Computed values

## ScBN2 (space group Cmm2)
LDA results
density of states within about 0.2 eV of the Fermi energy: 0.237 states/eV per atom
average Fermi velocity: 3.251 10⁵ m/s